Simulation summary

compound & system & theory & remark & result \\
\hline
bare Ge(100), with buckled dimers (p(2×2)) & reaction PCl3 → PCl2* + Cl*, 1.28 nm² cell & HSE06-D3(BJ)//r²SCAN+rVV10 & not checked against measurements & reaction energy (from the separated reactants to the adsorbed products) -2.37 eV \\
B33 AlZr & - & r²SCAN + spin-orbit coupling + Boltzmann transport & the same calculation in r2SCAN missed its lab check & phonon-limited resistivity at 373 K (along a) 23.0 μΩ cm; phonon-limited resistivity at 373 K (along b) 59.6 μΩ cm; phonon-limited resistivity at 373 K (along c) 51.3 μΩ cm; phonon-limited resistivity at 373 K (averaged over directions) 37.6 μΩ cm \\
alpha-aluminum oxide & substitutional P on the Al site, net spin 1 μB at charge -1 and 0 μB at charge -2 & DD-r²SCAN & such barriers missed their lab check, and real ones can be far lower & classical capture barrier from the configuration-coordinate curves (electron capture at charge -1) 0.26 eV; Marcus capture barrier (electron capture at charge -1) 0.09 eV \\
an O vacancy with added Cl near the interface of amorphous HfO2 on amorphous In2O3 & 1.0 Å into the amorphous HfO2 from interface 1 & HISS & one site in one model; shallow levels aren't counted; includes a wider rearrangement of the stack & stable charge with the Fermi level at the VBM of amorphous In2O3 3 e; stable charge with the Fermi level at the CBM of amorphous In2O3 1 e \\
a parallel bilayer of MoSi2N4 in AbBcBbA AbBcBbA stacking & sites lettered from the bottom, anions in capitals & DFT (LDA) & not checked against measurements & energy relative to AbBcBbA BcCaCcB stacking 41.17 meV per unit cell; interlayer spacing between the facing atomic planes 3.619 Å \\
OH-terminated α-cristobalite SiO$_{2}$(101) with 4.9 single Si-OH groups per nm² & band of the O-H stretch of OH bonded to two Hf (one mode per cell) at the reacting site after the step Hf-O-H* + HfCl4 → Hf-O-HfCl3* + HCl (earlier: HfCl4 binds at O-H and loses Cl as HCl, then H2O replaces the grafted group's Cl with OH, releasing HCl (three times)), 1.6 nm² cell & r²SCAN+rVV10 & such values missed their lab check in r2SCAN+rVV10; the product may have lower forms & harmonic wavenumber 3797 cm-1; anharmonic wavenumber (Morse estimate) 3609 cm-1; harmonic wavenumber with D in place of H 2765 cm-1 \\
loss of one F atom from adsorbed AlF$_{2}$I to the Al/Co-terminated CoAl(110) surface, leaving AlFI* and F* & - & r²SCAN+rVV10//rev-vdW-DF2 & the same calculation in rev-vdW-DF2 missed its lab check; the slab's lower magnetic state isn't used & energy of the transition state relative to the gas-phase reactant -1.56 eV \\
interstitial S at the asymmetric 70° grain boundary (10 -6 -4 1)/(8 -6 -2 -9) in hcp Ru & site ranked 40 of 76 from the most stable by a learned potential, 0.99 solute atoms per nm² & r²SCAN + Landauer transport & this method missed its lab check on pure metals' clean boundaries & specific resistance added to the clean boundary's 0.093 fΩ m²; specific resistance 0.852 fΩ m²; mean electron reflection probability (incident from the (10 -6 -4 1) grain) 54.6 %; mean electron reflection probability (incident from the (8 -6 -2 -9) grain) 60.1 %; Landauer conductance per area 0.6730 ×10¹⁵ S/m² \\
gaseous InFBr2⁻ & doublet, anion of: dibromofluoroindium & ωB97X-D3(BJ) & - & Hirshfeld charge on the In atom 0.25 e; Hirshfeld charge on the F atom -0.44 e; Hirshfeld charge on each Br atom -0.41 e; Hirshfeld spin population on the In atom 0.68; Hirshfeld spin population on the F atom 0.07; Hirshfeld spin population on each Br atom 0.13 \\
amorphous InGaZnO_x (In/Ga/Zn molar ratio 1/3/6) & Zn atom (neighbours O at 2.00, 2.01 and 2.03 Å; nearest metal Zn at 2.83 Å; 2.19 Å from the defect) at an O vacancy holding one H (charge 0; as H on metal; the missing O was bonded to 1 Ga and 3 Zn; nearest metals Zn at 1.8 Å, Ga at 1.9 Å, Zn at 2.2 Å, Zn at 2.7 Å and Zn at 3.5 Å) & HSE06 on r²SCAN geometries & a learned potential made the glass; it may ionize in a larger cell; this form is never the stable one in HSE06 & net s spin on the atom (in its PAW sphere) 0.032 electrons; net p spin on the atom (in its PAW sphere) 0.021 electrons; net d spin on the atom (in its PAW sphere) 0.006 electrons \\
MoOF$_{4}$···CH$_{3}$ pre-reaction complex for gas-phase abstraction leading to MoOF$_{3}$ + CH$_{3}$F & doublet & ωB97X-D3(BJ) & - & Mo-F distance (bond that the reaction breaks) 1.84 Å; Mo-F Mayer bond order (bond that the reaction breaks) 0.90; C-F distance (bond that the reaction forms) 3.00 Å; C-F Mayer bond order (bond that the reaction forms) 0.00 \\
zincblende Ge$_{0.5}$Si$_{0.5}$ & substitutional Fe on the Ge site, ordered model, neutral, 1e20 defects/cm³ & HSE06 (partly with r²SCAN force constants) + T-matrix and Boltzmann transport & the same calculation in r2SCAN missed its lab check; from a small supercell, whose images affect the defect strongly; the real, disordered material conducts heat much less well & mean phonon-defect scattering rate from the mass change alone (0.5 THz) 0.00050 ns⁻¹; mean phonon-defect scattering rate from the mass change alone (1 THz) 0.0085 ns⁻¹; mean phonon-defect scattering rate from the mass change alone (1.5 THz) 0.048 ns⁻¹; mean phonon-defect scattering rate from the mass change alone (2 THz) 0.19 ns⁻¹; mean phonon-defect scattering rate from the mass change alone (3 THz) 2.6 ns⁻¹; mean phonon-defect scattering rate from the mass change alone (4 THz) 6.7 ns⁻¹ \\